DFT results

| crystal | symmetry | case | lab value | method | result |
|---|---|---|---|---|---|
| TiTaRu2 | P4/mmm | - | - | DFT (PBEsol) | cell parameter a 3.073 Å; length of lattice vector c 6.255 Å; theoretical density 12.12 g/cm3; mean NN distance 2.660 Å; d_min(Ti–first shell) 2.643 Å; longest Ti bond length in the first coordination shell 2.643 Å |
| BiTe | F-43m | - | BiTe (tsumoite, hexagonal, P-3m1): density = 8.16 g/cm³ | PBE+D3(BJ) | theoretical density 6.176 g/cm3; mean NN distance 3.086 Å; cell parameter a 7.127 Å; minimum distance from Bi to any other atom 3.086 Å |
| HgZnSSe | R3m, rhombohedral | under uniaxial strain of -3.6% in the [0001] direction | - | Stillinger-Weber (force field) | total energy per atom referenced to zero strain 8.314 meV atom⁻¹; stress along the uniaxial loading direction (positive for tension) -3.068 GPa |
| GaN | I-4m2, tetragonal | keeping the MnN lattice | - | DFT (PBE) | mean NN distance 1.863 Å; average Ga-site bond length (4 nearest neighbors) 1.863 Å |
| NbTaC | R3m, rhombohedral | - | - | SevenNet-0 (machine-learned potential) | Hill shear modulus 66.48 GPa; Hill Young's modulus EH 182.3 GPa; elastic stiffness c11 332.3 GPa; elastic stiffness c12 173.2 GPa; elastic stiffness c13 188.0 GPa; elastic stiffness c33 357.2 GPa |
| Pd3Ir2NiSi3 | Pm, monoclinic | - | - | DFT (PBEsol) | volume per atom 13.4 Å³ per atom |
| LiF2H | R-3m, rhombohedral | -2% isotropic strain within the (0001) plane | - | PBE0@PBE | calculated bandgap 11.27 eV |
| SnSi2Ge3 | P3m1, trigonal | pressurized to 2 GPa | - | LDA (VWN) | mean density of states in a window of roughly ±0.2 eV centred on EF 0.066 states/eV per atom |